First-principles data

crystal  space group  method  result
LaPd12Bi3  No. 123  r2SCAN  nearest neighbours (Pd–Pd) 2.85 Å; nearest neighbours (Pd–Bi) 2.87 Å; nearest neighbours (La–Pd) 2.94 Å
Y3Bi2Se  No. 164  r²SCAN+rVV10  band centre from the Fermi level (filled shells, Se 4p) -5.05 eV